Calculated properties

Sr₂Ru₂As₂N in C2/m, Sb-for-As substitution, 1 in 8 by HSE06 (remark: doubtful: it includes the strain energy of another functional's geometry) => energy of substitution 0.64 eV
Cd₃SbClI₂ in Pm, Br-for-I substitution (2-fold site), 1 in 8 by HSE06 => energy of substitution -0.35 eV
MoP2 in Cmc21, Au substituting for Mo, 1 in 12 by r2SCAN => energy of substitution 4.06 eV
LaScNiS₃ in P2₁/m, P-for-S substitution (4-fold site), 1 in 12 by PBEsol => energy of substitution 0.99 eV
In₅GaP₄Sb₂ in Cm, Al-for-In substitution (site 2 of 5), 1 in 15 by PET-MAD-S 1.6+D3(BJ) (machine-learned potential) => energy of substitution -0.43 eV
FeRh₄ in I4/mmm, Co-for-Fe substitution, 1 in 5 by r2SCAN (remark: not the ground state) => energy of substitution -0.01 eV
NaCl-type SnSe, N-for-Se substitution, 1 in 16 by revTPSS (remark: doubtful: it includes the strain energy of another functional's geometry) => energy of substitution 2.54 eV
purple plague (AuAl₂), Sc-for-Au substitution, 1 in 16 by PBEsol (remark: doubtful) => energy of substitution 2.52 eV
Ca4IrO6 in R-3c, S substituting for O, 1 in 24 by r2SCAN+D3(BJ)-ATM (remark: doubtful: it includes the strain energy of another functional's geometry) => energy of substitution 2.59 eV
Mg₁₂PtIn₃ in P4/mmm, Sn-for-In substitution (site 2 of 2), 1 in 6 by PBEsol => energy of substitution -0.26 eV
HgZn₃S₃Te in P3m1, P-for-S substitution (next to 3 Hg and 1 Zn), 1 in 12 by PET-OMat-S (machine-learned potential) => energy of substitution 1.02 eV
Ti₃Cu₄ in I4/mmm, Bi-for-Ti substitution (10-fold site), 1 in 15 by r2SCAN => energy of substitution 1.77 eV